Relaxed structures from a DFT study of the reaction IrCl(CO)3* → Ir(CO)3* + Cl* on Al/Ir-terminated IrAl(110) precovered with 3.9 C2H5 per nm²

They can include metastable forms and reference structures, such as a clean host or a free molecule. Learned potentials proposed many of the starting structures, and made any amorphous part.

A slab (Al32C8H20Ir32), relaxed in rev-vdW-DF2 with the first 32 atoms held:
92
Lattice="10.4141 0 0 -3.4714 9.8185 0 0 0 25" pbc="T T F"
Ir 0.868 1.227 6
Al 3.471 1.227 6
Ir 6.075 1.227 6
Al 8.678 1.227 6
Al 0 3.682 6
Ir 2.603 3.682 6
Al 5.207 3.682 6
Ir 7.81 3.682 6
Ir -0.868 6.136 6
Al 1.736 6.136 6
Ir 4.339 6.136 6
Al 6.943 6.136 6
Al -1.736 8.591 6
Ir 0.868 8.591 6
Al 3.471 8.591 6
Ir 6.075 8.591 6
Al 0 0 8.126
Ir 2.603 0 8.126
Al 5.207 0 8.126
Ir 7.81 0 8.126
Ir -0.868 2.455 8.126
Al 1.736 2.455 8.126
Ir 4.339 2.455 8.126
Al 6.943 2.455 8.126
Al -1.736 4.909 8.126
Ir 0.868 4.909 8.126
Al 3.471 4.909 8.126
Ir 6.075 4.909 8.126
Ir -2.603 7.364 8.126
Al 0 7.364 8.126
Ir 2.603 7.364 8.126
Al 5.207 7.364 8.126
Ir 0.873 1.22 10.215
Ir 6.079 1.226 10.195
Ir 2.602 3.684 10.198
Al 5.212 3.688 10.243
Ir 7.84 3.659 10.197
Ir -0.897 6.158 10.209
Ir 4.312 6.155 10.195
Ir 0.879 8.587 10.21
Ir 6.094 8.576 10.21
Al 3.472 1.226 10.294
Al 8.687 1.22 10.295
Al 0.002 3.68 10.288
Al 1.729 6.141 10.29
Al 6.94 6.127 10.295
Al -1.731 8.594 10.344
Al 3.472 8.594 10.293
Ir 4.373 2.494 12.265
Ir 0.866 4.908 12.276
Ir 6.043 4.869 12.256
Ir 4.358 9.807 12.287
Al 0.024 0.01 12.446
Al 5.211 0.015 12.437
Ir 2.621 0.059 12.42
Ir -0.858 2.462 12.431
Al 1.75 2.467 12.448
Al 8.651 4.887 12.435
Al 5.203 7.332 12.426
Ir 7.803 7.312 12.435
Al -0.008 7.376 12.425
Ir 2.588 7.376 12.422
Al 6.952 2.456 12.476
Al 3.476 4.921 12.487
C 7.244 7.545 14.537
C -0.278 9.675 14.527
C 9.483 2.628 14.614
C 2.766 7.29 14.608
H 6.152 7.646 14.704
H 0.798 9.462 14.686
H -0.723 3.67 14.902
H 3.732 6.832 14.875
H -2.751 8.505 14.881
H -0.794 8.773 14.89
H -0.065 2.05 14.966
H 1.563 5.503 15.037
H 2.832 8.33 14.963
H 8.029 1.072 15.124
H 3.378 1.956 15.11
H 7.331 2.708 15.066
H 7.262 5.455 15.164
H 0.675 7.025 15.217
C 8.236 2.133 15.34
C 2.833 1.048 15.412
H 1.756 1.277 15.376
H -1.581 6.27 15.351
C 7.743 6.409 15.433
C 1.659 6.553 15.362
H 8.357 2.244 16.434
H 1.866 6.555 16.449
H 3.088 0.832 16.467
H 7.512 6.62 16.494
